Simulation summary

When the band of the antisymmetric N-C stretch of CH3 bonded to N (mixed with the rock of CH3 bonded to N; bend of OH bonded to Si; the lower in wavenumber of 2 such; one mode per cell) at the reacting site before the step O-Hf(C5H5)(NMe2)2* → O-HfH(C5H5)(NMe2)* + MeN=CH2 (earlier: HfCp(NMe2)3 binds at O-H and loses NMe2 as HNMe2) on α-cristobalite SiO2(101) slab bearing 4.9 single silanols (≡Si-OH) per square nanometer of surface (simulation cell of 1.6 nm²) is calculated with PBEsol, the avg. bond length (stretching bonds) is 1.463 Å.

When the band of the antisymmetric Si-Cl stretch of Cl bonded to Si (2 modes per cell) at the reacting site after the step SiCl2(g) + Cl* → SiCl3* (at a surface Si atom) on Cl:Si(001)-2×1 (simulation cell of 2.4 nm²) is calculated with r2SCAN+rVV10 (remark: the product may have lower forms), the avg. bond length (stretching bonds) is 2.032 Å and the longitudinal Cartesian force constant between the bonded atoms is 15.6 eV/Å².